Simulation summary

Within DFT-r2SCAN, a (0001)-oriented C14 Be2Mo surface in #194 is found to have a surface energy of 3.0 J/m².
a (010)-oriented ZnBe2Ca2SrSi3 surface in #63 was studied in DFT (LDA), where its surface energy equals 1.2 J/m².
Within DFT-r2SCAN, a (001)-oriented Ti2GeSi3 surface in #5 is found to have a surface energy of 1.9 J/m².
Within DFT-r2SCAN, a (103)-oriented Sc2Ca7O10 surface in #2 is found to have a surface energy of 0.8 J/m².
a (001)-oriented Sn2Ca3O7 surface in #62 was studied in DFT-r2SCAN, where its surface energy equals 1.2 J/m².
Within DFT-r2SCAN, a (113)-oriented Lu8O11 surface in #1 (remark: may be polar) is found to have a surface energy of 1.1 J/m².
a (21-30)-oriented KXe34F surface in #187 was studied in r²SCAN+rVV10, where its surface energy equals 0.1 J/m².
a (110)-oriented silicon ditelluride surface in #199 was studied in r²SCAN+rVV10, where its surface energy equals 0.3 J/m².
Within r²SCAN+rVV10, a (130)-oriented AlIn9Sb2As8 surface in #81 (remark: perhaps lowered by a distortion) is found to have a surface energy of 0.7 J/m².
Within r²SCAN+rVV10, a (11-3)-oriented Y7As3Se6 surface in #12 is found to have a surface energy of 0.7 J/m².
Within DFT-r2SCAN, a (10-10)-oriented Ir4Zr3 surface in #148 is found to have a surface energy of 2.0 J/m².
Within DFT-r2SCAN, a (001)-oriented Al2Be11Si11P24 surface in #5 is found to have a surface energy of 1.2 J/m².
The (31-2) surface of Mg4ZnO5 in C2/m was studied in DFT-r2SCAN, where its surface energy equals 1.0 J/m².
a (112)-oriented manganese monoxide surface in #119 was studied in DFT-r2SCAN, where its surface energy equals 1.1 J/m².
a (310)-oriented Zn3AsTe2 surface in #36 was studied in DFT-r2SCAN, where its surface energy equals 0.3 J/m².
a (10-14)-oriented Ca2Ba2RbH9 surface in #166 was studied in r²SCAN+rVV10, where its surface energy equals 0.5 J/m².
Within DFT-r2SCAN, a (10-2)-oriented Sc5Ca2O9 surface in #12 is found to have a surface energy of 1.3 J/m².
The (112) surface of Nb10ZnAl4 in I4/m was studied in DFT-r2SCAN, where its surface energy equals 2.1 J/m².
Within r²SCAN+rVV10, a (001)-oriented Bi2Sr4O surface in #107 is found to have a surface energy of 0.5 J/m².
The (103) surface of MnTh2N3 in Immm was studied in r²SCAN+rVV10, where its surface energy equals 1.6 J/m².
a (11-20)-oriented InMoP3O12 surface in #148 was studied in DFT-r2SCAN, where its surface energy equals 0.9 J/m².
a (01-12)-oriented Cu2Ca4Te3 surface in #164 was studied in DFT-PBEsol, where its surface energy equals 0.5 J/m².
a (11-22)-oriented Rh2Y surface in #194 was studied in DFT-r2SCAN, where its surface energy equals 1.9 J/m².
Within DFT-r2SCAN, a (113)-oriented Mg4KP3 surface in #63 is found to have a surface energy of 0.7 J/m².